Simulation summary

crystal & space group & case & theory & computed band gap [eV] \\
\hline
MgMnZnN$_{3}$ & Cc, #9 & NSP calculation & DFT-PBE & 0.00 \\
CdZnTe$_{2}$ & P3m1, #156 & (0001)-plane biaxial strain: +2%, cell clamped out of plane & PBEsol+D3+SOC & 0.24 \\